When rhombohedral MgIn2HfO6 (R3) is calculated with r2SCAN (remark: doubtful), the hole mass (harmonic mean over directions) is 2.610 m_e.